TASK gives Ga3In5Se7S in P3m1 (+2.4% (0001) biaxial strain) a calculated electronic band gap of 1.10 eV.
PET-OMat-S (machine-learned potential) predicts that the Ti-Pt-Al compound TiPt2Al in Fm-3m has a volume per atom of 15.4 Å³ per atom.
LDA predicts that Zr2InN in P63/mmc (-0.5% uniaxial strain along [0001]) has a N(E) within ~0.2 eV of E_F of 0.414 states/eV per atom.
PBEsol+DMFT predicts that the Fe-Ni compound Fe2Ni7 in P-62m has a maximum long-time d-shell magnetic moment in the paramagnetic phase of 2.412 μB and a largest instantaneous d-shell magnetic moment of 2.684 μB.
PBEsol gives Al5N3PSb in R3m a calculated electronic band gap of 0.00 eV.
rVV10 predicts that C9Cl5N in P-1 has a lowest optical-branch frequency at the BZ center (negative for an imaginary mode) of 24.22 1/cm.
HSEsol predicts that Ga2MgSrBaAs4 in Cm has a calculated direct gap E_g,dir of 0.714 eV.
LDA predicts that MnAu2GeSe4 in I-42m has a N(E) within ~0.2 eV of E_F of 0.236 states/eV per atom, a spin polarization P close to the Fermi level of 24.13 % and a maximum local spin moment of 4.051 μB.